Calculated properties

hexagonal GaN, Mo at the Ga position, charge +2, spin 1/2, about Cs symmetry, nucleus: Ga with 4 N at 1.92 to 2.01 Å, 3.26 Å from the atom with the most spin, mean of 2 alike; DD-PBE0 on HSE06 geometries; ⁶⁹Ga quadrupole coupling constant 25.3 MHz; spin-up minus spin-down electron count in the atom's Voronoi cell 0.011 electrons